- gas-phase reaction Zr(OH)4 → Zr(OH)3 + OH: a collision-limit estimate on PBE0-D3(BJ) (remark: not checked against measurements) upper limit of log10 k∞ (k∞ in s⁻¹) at 200 °C -39.2, upper limit of log10 k∞ (k∞ in s⁻¹) at 300 °C -29.5, upper limit of log10 k∞ (k∞ in s⁻¹) at 400 °C -22.8
- gaseous HfCl3(OiPr)⁻, doublet, anion of: trichloro(isopropoxo)hafnium: ωB97X-D3(BJ) shortest distance from the central hafnium atom to a ligand chlorine atom 2.438 Å, largest Hf–Cl separation between centre and ligand 2.454 Å, d(Hf–O) 1.945 Å, minimum Cl-Hf-Cl angle 93 degrees, maximum Cl–Hf–Cl valence angle 149 degrees, smallest Cl–Hf–O valence angle 94 degrees
- low-density non-crystalline InGaZnO4 (mass density 5.53 g/cm³), O atom (neighbours Ga at 1.84 Å (which has 4 O), In at 2.09 Å (5 O), In at 2.10 Å (4 O)), non-defective cell, melt-quench realization 3: HSE06 ΔSCF on r2SCAN geometries (remark: not checked against measurements; a learned potential made the glass) ΔEB(O 1s) with respect to the pristine-film O average 0.52 eV
- alpha-quartz SiO2 (P3221), O_i, total magnetic moment 1 μB for q = -1 and 0 μB for q = -2, metastable configuration at q = -1: HISS (remark: such values missed their lab check) relaxation energy in charge state -1, from the equilibrium geometry of charge state -2 2.03 eV, SHR in charge state -1, from the geometry of charge state -2 60, effective vibrational energy ħΩ of the charge -1 state along the -1/-2 configuration coordinate 30 meV, relaxation energy in charge state -2, from the equilibrium geometry of charge state -1 2.31 eV, SHR in charge state -2, from the geometry of charge state -1 65, effective vibrational energy ħΩ of the charge -2 state along the -1/-2 configuration coordinate 32 meV
- atomic H adsorbed on Si-terminated C49-TiSi2(021) (axes a < c < b): optB88-vdW//rev-vdW-DF2 (remark: the same calculation in rev-vdW-DF2 missed its lab check) formation energy referenced to gas-phase H2 -0.39 eV
- bare Ru(0001), tetrakis(tert-butoxo)hafnium adsorbed on a full inhibitor layer of acetylacetone (enol) (bound by Hacac → C5H7O2* + ½ H2; 2.5 per nm²), 1.57 nm² cell: rev-vdW-DF2//r2SCAN+rVV10 (remark: not checked against measurements) adsorption energy for molecular (undissociated) adsorption, negative if favorable -0.99 eV
- otherwise hydrogen-terminated Ge(110) surface, reaction GeH3CH3(g) → GeH2CH3* + H* (dissociative adsorption) at two bonded surface atoms (bare Ge and bare Ge), A = 1.36 nm² per surface cell: transition-state theory on HSE06-D3(BJ)//r2SCAN+rVV10 with a ωB97M-V cluster correction (remark: r2SCAN+rVV10 missed its lab check on barriers) log10 r (r in s⁻¹ per free site), from the gas phase at 1 Torr and 300 °C -2.0, log10 r (r in s⁻¹ per free site), from the gas phase at 1 Torr and 400 °C -1.4, log10 r (r in s⁻¹ per free site), from the gas phase at 1 Torr and 500 °C -1.0, log10 k_ads→TS (k in s⁻¹) at 300 °C 4.5, log10 k_ads→TS (k in s⁻¹) at 400 °C 5.7, log10 k_ads→TS (k in s⁻¹) at 500 °C 6.5
- β-Si3N4 (P63/m), Y_Si, charge -2, spin 1/2, about Cs symmetry, nucleus: Si with 4 N at 1.72 to 1.73 Å, 7.39 Å from the atom with the most spin: HSE06 (remark: this charge is never the stable one; the isotropic part lacks core polarization) ²⁹Si HFC Axx (principal value of smallest magnitude) -9.58 MHz, intermediate-magnitude principal value of the ²⁹Si hyperfine tensor -9.67 MHz, ²⁹Si A-tensor eigenvalue of greatest magnitude -11.3 MHz
- amorphous Si4O5N2 with one added Al atom, charge q = 0, average of all cells: HSE06 on r2SCAN geometries (remark: not checked against measurements; a learned potential made the glass; charge or spin leaves the guest in some cells; a lower path may be missing) ΔE‡ for 10 Å migration from the lowest-energy site 3.61 eV
- the bcc Mo(110) / 3 atomic planes of N-terminated rock-salt TiN(111) / hcp Ru(0001) junction, listed from the bottom up, matched at 14:12:15 surface cells, strained by up to 3.8%, each crystal's close-packed rows turned from the last one's by 0° then 19°: RPBE (remark: the same calculation in r2SCAN missed its lab check; an idealized interface) interfacial work of adhesion between TiN and the underlying Mo 4.42 J m⁻², adhesion energy per unit area at the upper Ru/TiN interface 1.89 J m⁻²
- Cu (Fm-3m), B_i–P_Cu defect pair, 108-site supercell, pair separation 3.40 Å, 3 common host neighbors, B coordinated by 6 Cu: PBEsol on rescaled r2SCAN geometries (remark: not checked against measurements; the lone B has another site of nearly the same energy) binding energy (positive for attraction) -0.106 eV
- P42/nmc-phase Hf0.5Zr0.5O2 whose cation sites are 3.12% Ba and whose O sites are 1.56% vacant, the vacancies compensating the dopant, εxx = εyy = +1% referred to the polar phase's (111) plane, this phase's own lowest-energy orientation, one SQS realization, Zr16Hf15BaO63: HSE06 on r2SCAN+rVV10 geometries (remark: not checked against measurements; the tetragonal cell is distorted, and is tetragonal only on average) calculated band gap Eg (counting any defect levels) 5.4 eV